DFT results

| compound | symmetry | system | measured | functional | remark | result |
|---|---|---|---|---|---|---|
| tetragonal AgCsO | I4/mmm | - | - | r2SCAN | - | calculated bandgap energy 1.9 eV |
| rhombohedral SnIn2CaO6 | R3 | neutral Ca self-interstitial (Ca_i), 30-atom cell, from the pure elements | - | HSE06 | doubtful: it includes the strain energy of another functional's geometry | formation energy E_f 0.7 eV |
| Nb2WMo3 | Cmmm | - | - | PBEsol | - | D(E) averaged from about 0.4 eV below to about 0.4 eV above EF 0.539 states/eV per atom |
| bcc Fe (110) | Im-3m | 9.9 Å film | - | LDA | - | net magnetization 2.1 μB/atom |
| tetragonal BiInPd2Ti2 | I-42d | - | - | PBEsol | - | hole effective mass (harmonic mean over directions) 0.941 mₑ; Voigt–Reuss–Hill shear modulus 42.92 GPa; Young's modulus E in the Hill approximation 115.1 GPa; elastic constant C11 168.5 GPa; elastic constant C12 98.23 GPa |
| Zr4AuN3 | P63/mmc | neutral Zr vacancy (6-fold site), 48-atom cell | - | r²SCAN+SOC | - | D(E) averaged from about 0.4 eV below to about 0.4 eV above EF 0.399 states/eV per atom |
| WMo2SSe5 | Cm | - | - | TASK | doubtful | average electron effective mass 0.63 mₑ |
| orthorhombic AlAg2Sc2 (110) | Cmmm | 8.4 Å film | - | PET-OMat-S (machine-learned potential) | - | surface energy 1.3 J m-2 |
| trigonal Al6PAs3Sb2 | P3m1 | neutral Al vacancy (V_Al) (site 6 of 6), 48-atom cell, from the pure elements | - | r2SCAN | doubtful | formation energy E_f 2.4 eV |
| Sn2Ge3SiN8 | R3m | neutral Sn vacancy (4-fold site), 28-atom cell, from the pure elements | - | HSE06 | doubtful: it includes the strain energy of another functional's geometry | formation energy E_f 8.4 eV |
| tetragonal VN | I41md | - | VN (NaCl type, Fm-3m): band gap 0 eV (a metal, no gap) | HSE06 | - | calculated largest eigenvalue gap in the neighborhood of the Fermi level 0.394 eV; calculated ε(lowest unoccupied) − ε(highest occupied) 0.394 eV |
| orthorhombic AuZr2C | Cmcm | - | - | PBEsol | - | E_form -0.8 eV/atom |
| monoclinic CsAsH2 (010) | Cm | 14.8 Å film | - | HSE06 | - | surface energy 0.1 J m-2 |
| tetragonal Sn3AlIr4La2 | P-4m2 | neutral Sn vacancy (V_Sn) (5-fold site), 30-atom cell | - | vdW-DF-C09 | - | D(E) averaged from about 0.4 eV below to about 0.4 eV above EF 0.708 states/eV per atom |
| monoclinic CuAg2FrS2 | C2/m | - | - | r2SCAN | - | volume per atom 31 Å³/atom |
| tetragonal Ni4Nb2TaHfSi8 | I4mm | - | - | MACE-MPA-0 (machine-learned potential) | - | bulk modulus B0 168 GPa |